Calculated properties

According to rev-vdW-DF2 on r2SCAN+rVV10 geometries, one N2 molecule in GeSe with an amorphous structure (at one cell's bottleneck, in a ring of 10 Ge and 6 Se atoms, centred 2.32 Å from the nearest atom of the undisturbed glass, closest contact N to Se 2.79 Å) (remark: not checked against measurements; a learned potential made the glass) has a barrier to permeation (highest point of the easiest path through the glass, relative to the free gas) of 0.90 eV and a barrier to diffusion (highest point of the easiest path through the glass, relative to the lowest site) of 1.13 eV.
At the PBE0-D3(BJ) on r2SCAN+rVV10 geometries level, one N2 molecule in MgSiO₃ with an amorphous structure (at one cell's bottleneck, in a ring of 3 Mg, 3 Si and 6 O atoms, centred 1.86 Å from the nearest atom of the undisturbed glass, closest contact N to O 2.41 Å) (remark: not checked against measurements; a learned potential made the glass; bonds of the glass change; one of the path's saddles is unconfirmed, so the barrier may be too low; a lower path may be missing) shows a barrier to permeation (highest point of the easiest path through the glass, relative to the free gas) of 3.55 eV and a barrier to diffusion (highest point of the easiest path through the glass, relative to the lowest site) of 3.24 eV.
According to PBE0-D3(BJ) on r2SCAN+rVV10 geometries, one He atom in La₂Si₂O₇ with an amorphous structure (at one cell's bottleneck, in a ring of 3 La, 1 Si and 4 O atoms, centred 1.87 Å from the nearest atom of the undisturbed glass, closest contact He to O 2.09 Å) (remark: not checked against measurements; a learned potential made the glass) has a barrier to permeation (highest point of the easiest path through the glass, relative to the free gas) of 1.08 eV and a barrier to diffusion (highest point of the easiest path through the glass, relative to the lowest site) of 1.10 eV.
According to r2SCAN+rVV10, one Kr atom in Nb₂O₅ with an amorphous structure (at one cell's bottleneck, in a ring of 6 Nb and 6 O atoms, centred 1.84 Å from the nearest atom of the undisturbed glass, closest contact Kr to O 2.70 Å) (remark: not checked against measurements; a learned potential made the glass) has a barrier to permeation (highest point of the easiest path through the glass, relative to the free gas) of 2.44 eV, a barrier to diffusion (highest point of the easiest path through the glass, relative to the lowest site) of 2.14 eV and a zero-point correction to the barrier to permeation of 0.02 eV.